Simulation summary

formula & system & functional & remark & result \\
\hline
an O vacancy with added H near the interface of Al2O3 on Ge(001) & 0.4 Å into the amorphous Al2O3 from interface 1, the upper (001) face of Ge against Al2O3 & TASK & one site in one model; includes a wider rearrangement of the stack; its rebonding leaves an atom further out short of a bond; the same calculation in HSE06 missed its lab check & Et − Ev (+1/-1), Ge 0.71 eV \\
interstitial H atom near the interface of a GeO2 layer on Ge(001) & 0.1 Å into the Ge from interface 2, bonded to 1 O at charge +1, bonded to 1 O at charge -1 & HSE06 & one site in one model; one charge is only metastable; the H stays a proton, with its electrons on the stack's own atoms; this method missed its lab check & Et − Ev (+1/0), Ge 0.92 eV; E_CBM(Ge) − ε(+1/0) -0.26 eV; E(+1/0) − EV, with EV of amorphous GeO2 4.09 eV; CTL (+1/0) depth below the a-GeO2 CBM 1.10 eV \\
normal Ge-Si bond in the near-interface region of the SiO2/Ge(001) stack & 0.2 Å from interface 2 in a-SiO2, coordinated by 2 Ge, 1 O and 1 Si & HSE06 & one site in one model; one charge is only metastable; a lower state of another sort isn't counted; includes a wider rearrangement of the stack; the defect moves or rebonds away from this site; this method missed its lab check & Et − Ev (+1/0), Ge -0.23 eV; E_CBM(Ge) − ε(+1/0) 0.90 eV; E(+1/0) − EV, with EV of amorphous SiO2 3.53 eV; CTL (+1/0) depth below the a-SiO2 CBM 3.94 eV \\